Computed values

When monoclinic Cu2F8Ti [C2/m, #12] is calculated with r2SCAN+rVV10, the net magnetic moment μ is 0.00 μB per atom.

When a (1 0 0) slab of m-Nb12O29 (top layer half a plane of O, then Nb, O, half a plane of O, Nb, O, O, half a plane of O and Nb) is calculated with r²SCAN, the work function φ is 3.34 eV.

We ran r2SCAN+U on a random alloy of Ni0.375Mg0.625TiO3 [R-3, #148] and found that its average magnitude of the local Ni spin moment (atomic spheres) is 1.69 Bohr magnetons.

When In substituting for Cd in hexagonal CdTe [P6422, #181] (at the chemical potential limit most favorable to the defect) is calculated with r2SCAN+rVV10 with HSE06 band edges, the formation energy at the VBM for charge state +1 is -0.36 eV, the formation energy at the VBM for charge state 0 is 0.56 eV and the formation energy at the VBM for charge state -1 is 1.93 eV.

When a (10-11) slab of hexagonal AlPd2Y [P63/mmc, #194] (top layer half a plane of Al, then Y) is calculated with r²SCAN, the work function φ is 3.28 eV.

When a random alloy of Hf(S0.7435O0.2565)2 [P-3m1, #164] is calculated with r2SCAN+rVV10, the energy of mixing is 20.5 meV atom⁻¹, the Ω (regular solution model) is 0.161 eV per shared site, the volumetric mass density is 6.12 g/cm^3 and the V/V_Vegard − 1 is 6.5 %.

We ran r²SCAN on cubic double perovskite GaO6SbSr2 and found that its shortest Ga–O bond length is 1.97 Å, its shortest Sb–O bond length is 1.97 Å and its shortest Sr–O bond length is 2.78 Å.

We ran r2SCAN with HSE06 band edges on Cd vacancy in CdP2 [Pna21] (remark: further charges may be stable) and found that its (-1/0) acceptor level above the valence band is 0.21 eV, its (-1/0) acceptor level below the conduction band is 1.91 eV, its (-2/-1) double acceptor level above the valence band is 0.57 eV and its (-2/-1) double acceptor level below the conduction band is 1.54 eV.

When a Hg monovacancy in tetragonal ordered Mg0.5Hg0.25Cd0.25S [I-42m, #121] is calculated with r2SCAN with HSE06 band edges (remark: further charges may be stable), the (+2/+4) transition level above the valence band is 0.08 eV, the (+2/+4) transition level below the conduction band is 2.50 eV, the (-2/-1) double acceptor level above the valence band is 1.53 eV and the (-2/-1) double acceptor level below the conduction band is 1.05 eV.

When a Sn monovacancy in tetragonal Ba4O10Sn3 [I4/mmm, #139] (Wyckoff position 2a (0, 0, 0)) is calculated with r2SCAN with HSE06 band edges, the (0/+1) donor level above the valence band is 1.26 eV, the (0/+1) donor level below the conduction band is 1.86 eV, the (-3/0) transition level above the valence band is 1.55 eV, the (-3/0) transition level below the conduction band is 1.58 eV, the (-4/-3) transition level above the valence band is 1.75 eV and the (-4/-3) transition level below the conduction band is 1.37 eV.

When a self-trapped electron in LiCa2C3H [P4/mbm] is calculated with r²SCAN (remark: no self-trapped carrier was found), the polaron binding energy is 0.00 eV.

When a (10-10) slab of hexagonal MoNiP2 [P63/mmc, #194] (top layer P, then MoNi) is calculated with r²SCAN, the work function φ is 4.99 eV.

When a (11-26) slab of rhombohedral BaCa6O17P4 [R-3m, #166] (top layer half a plane of O, then Ca, O, half a plane of O and O, from the bulk band edges) is calculated with r²SCAN, the ionization potential (IP) is 6.21 eV.

We ran DD-RSH-CAM on Pb substituting for Bi in triclinic Bi2O21S6 [P-1, #2] (site multiplicity 2, Wyckoff letter i, coordinates 0.08, 0.09, 0.26) (remark: further charges may be stable) and found that its (0/+1) donor level above the valence band is 2.18 eV, its (0/+1) donor level below the conduction band is 6.22 eV, its (-1/0) acceptor level above the valence band is 2.21 eV and its (-1/0) acceptor level below the conduction band is 6.19 eV.

When rhombohedral BrOPaTe [R3m, #160] is calculated with HSE06, the calculated single-layer band gap is 0.95 eV.

We ran r2SCAN+U on a (1 3 2) slab of orthorhombic Fe3MnO5 [Cmcm, #63] (top layer O (out of FeO), then Fe (out of FeO) and O) and found that its surface energy σ is 1.06 J m⁻².